First-principles data

According to r2SCAN, monoclinic Au$_3$AgC$_4$N$_4$S$_4$ (Pm, #6) has a max. Γ phonon freq. (computed cell) of 2199 cm^-1.

According to r2SCAN, tetragonal ordered CuGa$_{0.5}$Al$_{0.5}$S$_2$ (I$\bar{4}$, #82) has a max. Γ phonon freq. (computed cell) of 437.0 cm^-1.

At the r2SCAN level, monoclinic PdTlKCl$_3$Br (Pm, #6) shows a max. Γ phonon freq. (computed cell) of 316.6 cm^-1 and a formation energy referenced to the Amm2 phases of Tl$_2$PdCl$_3$Br and K$_2$PdCl$_3$Br of 0.836 meV atom⁻¹.

At the r2SCAN level, tetragonal Y$_2$TaVO$_8$ (yttrium tantalum vanadium oxide) (I$\bar{4}$m2, #119) shows a max. Γ phonon freq. (computed cell) of 938.5 cm^-1 and a formation energy referenced to the I41/amd phases of YVO$_4$ and YTaO$_4$ of 1.486 meV atom⁻¹.

According to PET-OMAD-S (machine-learned potential), monoclinic ordered K$_{0.5}$Na$_{0.5}$H$_2$N (Pm, #6) has a max. Γ phonon freq. (computed cell) of 3374 cm^-1.

According to rVV10, monoclinic CaOBr (C2/m, #12) has a max. Γ phonon freq. (computed cell) of 799.3 cm^-1.

At the PBEsol level, monoclinic ordered Mg$_{0.5}$Cd$_{0.5}$S (Pm, #6) shows a max. Γ phonon freq. (computed cell) of 393.8 cm^-1.

According to PET-OMat-S (machine-learned potential), rhombohedral intermetallic CaPt$_5$Bi$_6$ (R32, #155) has a max. Γ phonon freq. (computed cell) of 160.8 cm^-1.

At the SevenNet-l3i5 (machine-learned potential) level, tetragonal intermetallic Zr$_3$AuZn$_2$ (P4/mmm, #123) shows a max. Γ phonon freq. (computed cell) of 189.9 cm^-1.

At the r2SCAN level, RbKNa2MgZn3P4 (Cm) shows a max. Γ phonon freq. (computed cell) of 347.5 cm^-1 and a formation energy referenced to the Fmm2 phases of K$_2$Na$_2$MgZn$_3$P$_4$ and Rb$_2$Na$_2$MgZn$_3$P$_4$ of 3.054 meV atom⁻¹.

According to PBEsol, triclinic ordered CsSbS$_{0.5}$TeSe$_{0.5}$ (P1, #1) has a max. Γ phonon freq. (computed cell) of 331.4 cm^-1.

According to HSE06, CuAgGa<sub>4</sub>As<sub>2</sub>Te<sub>4</sub> (C222, #21) has a max. Γ phonon freq. (computed cell) of 252.2 cm^-1 and a formation energy referenced to the I$\bar{4}$m2 phases of CuGa$_2$AsTe$_2$ and AgGa$_2$AsTe$_2$ of 6.393 meV atom⁻¹.

According to r2SCAN, triclinic HgCdCuAs$_2$O$_8$ (P1, #1) has a max. Γ phonon freq. (computed cell) of 846.6 cm^-1 and a largest on-site spin moment of 0.690 Bohr magnetons.

At the r2SCAN level, LiAgSe (Pmn21) shows a max. Γ phonon freq. (computed cell) of 384.6 cm^-1.

According to r2SCAN, Sn6Se2TeS3 (C2) (remark: doubtful: the cells may differ in a second way, such as a distortion that only some of them made, so their differences needn't come from the stated change) has a max. Γ phonon freq. (computed cell) of 210.6 cm^-1.

At the PET-OMat-S (machine-learned potential) level, monoclinic CuAg$_3$O$_2$ (copper silver oxide) (C2/m, #12) shows a max. Γ phonon freq. (computed cell) of 588.6 cm^-1.

At the r2SCAN level, monoclinic ordered Hf$_{0.5}$Zr$_{0.5}$O$_2$ (Pc, #7) shows a max. Γ phonon freq. (computed cell) of 759.1 cm^-1 and a formation energy referenced to the P21/c phases of HfO$_2$ and ZrO$_2$ of 0.624 meV atom⁻¹.

According to r2SCAN, Cd2Zn4S2TeSe3 (C2) has a max. Γ phonon freq. (computed cell) of 288.2 cm^-1.

According to HISS, MgZnSi (F-43m) has a max. Γ phonon freq. (computed cell) of 324.0 cm^-1.

At the MACE-MPA-0 (machine-learned potential) level, monoclinic Ga$_2$ZnSiAs$_3$P (Cm, #8) shows a max. Γ phonon freq. (computed cell) of 416.7 cm^-1 and a formation energy referenced to the I$\bar{4}$2m phases of ZnGa$_2$SiAs$_4$ and ZnGa$_2$SiP$_4$ of -0.920 meV atom⁻¹.

According to r2SCAN, monoclinic HfCs$_2$Cl$_2$I$_4$ (C2/m, #12) has a max. Γ phonon freq. (computed cell) of 290.5 cm^-1.

At the HSE06 level, Nb3Se (Pm-3n) shows a max. Γ phonon freq. (computed cell) of 293.2 cm^-1, an isotropic Poisson ratio (VRH) of 0.293, a speed of sound (longitudinal, polycrystalline) of 5.763 km/s, a v$_t$ (polycrystal) of 3.116 km/s and a Debye temperature (elastic) of 405.7 K.

At the PBEsol level, tetragonal CsKZnO$_2$ (cesium potassium zinc oxide) (I4mm, #107) shows a max. Γ phonon freq. (computed cell) of 760.8 cm^-1.

At the HSE06 level, monoclinic ordered Hg$_{0.5}$Zn$_{0.5}$Se$_{0.75}$Te$_{0.25}$ (C2, #5) shows a max. Γ phonon freq. (computed cell) of 206.5 cm^-1.

At the WC level, Mg3HgTe4 (P-43m) shows a max. Γ phonon freq. (computed cell) of 276.0 cm^-1 and a formation energy referenced to the F$\bar{4}$3m phases of HgTe and MgTe of 10.60 meV atom⁻¹.

At the r2SCAN level, monoclinic FeCaOS (P2$_1$, #4) (biaxial ε$_∥$ = -2.4%, (100) plane) shows a max. Γ phonon freq. (computed cell) of 593.5 cm^-1, a largest on-site spin moment of 3.129 Bohr magnetons, a strain energy per atom of 8.642 meV atom⁻¹ and a mean in-plane stress σ$_∥$ (positive = tensile) of -3.308 GPa.

At the HSE06 level, CsNaMnTe2 (I-4m2) shows a max. Γ phonon freq. (computed cell) of 236.1 cm^-1 and a largest on-site spin moment of 4.737 Bohr magnetons.

According to r2SCAN, monoclinic IrLiRb$_2$I$_2$Br$_4$ (C2/m, #12) has a max. Γ phonon freq. (computed cell) of 271.7 cm^-1 and a formation energy referenced to the P$\bar{3}$m1 phases of Rb$_2$LiIrBr$_6$ and Rb$_2$LiIrI$_6$ of -0.672 meV atom⁻¹.

At the PET-OMat-S (machine-learned potential) level, tetragonal MnZnO$_2$ (manganese zinc oxide) (P$\bar{4}$m2, #115) shows a max. Γ phonon freq. (computed cell) of 486.3 cm^-1 and a formation energy referenced to the F$\bar{4}$3m phases of ZnO and MnO of -6.102 meV atom⁻¹.

According to PBEsol, monoclinic LaCS (C2/m, #12) has a max. Γ phonon freq. (computed cell) of 1814 cm^-1.

According to PBEsol, Cs3AuBr2 (Immm) has a max. Γ phonon freq. (computed cell) of 77.76 cm^-1.

According to r2SCAN, monoclinic MgTlInCl$_4$ (magnesium thallium indium chloride) (Cm, #8) has a max. Γ phonon freq. (computed cell) of 291.6 cm^-1 and a formation energy referenced to the C2/m phases of MgTl$_2$Cl$_4$ and MgIn$_2$Cl$_4$ of 3.044 meV atom⁻¹.